First-principles data

Formula & Space group & System & Functional & Remark & Result \\
\hline
triclinic C$_{10}$H$_6$Cl$_2$AuI$_4$N$_2$ & P$\bar{1}$, No. 2 & - & r2SCAN+D3(BJ)-ATM & doubtful: the cells may be in different spin or electronic states, so their differences needn't come from the stated change & theoretical band gap 0.0 eV \\
orthorhombic Ga$_2$Te$_5$ & Cmc2$_1$, No. 36 & - & PET-MAD-S 1.6+D3(BJ) (machine-learned potential) & - & volume 32 Å³/atom \\
monoclinic Al$_8$NbTi$_3$ & Cm, No. 8 & ε_[010] = +2%, uniaxial & DFT (PBEsol) & - & volume 16 Å³/atom \\
rhombohedral MgPb$_4$S$_2$Se$_3$ & R$\bar{3}$m, No. 166 & - & DFT (PBEsol) & - & shear modulus (Hill average) 29.88 GPa; Young's modulus (Hill average) 76.57 GPa; elastic constant C11 92.95 GPa; elastic constant C12 36.01 GPa; elastic constant C13 44.97 GPa \\
orthorhombic AgLaSrS$_2$Se & Cmcm, No. 63 & - & revPBE0 & - & theoretical smallest direct gap 3.483 eV \\
tetragonal InRu$_4$Zr$_5$ & P4/mmm, No. 123 & ε_[100] = -2.4%, uniaxial & DFT (PBEsol) & - & uniaxial stress, positive in tension -6.083 GPa \\
tetragonal CuIr$_3$Zr$_2$Si$_4$ & P$\bar{4}$m2, No. 115 & (001) biaxial strain, ε = +3% & optPBE-vdW & - & volume 16 Å³/atom \\
monoclinic ordered Sb$_2$AsTe$_{0.5}$S$_{1.5}$ & Cm, No. 8 & - & rev-vdW-DF2 & doubtful: the gap is so narrow that the bands may be crossed or inverted & theoretical smallest direct gap 0.088 eV \\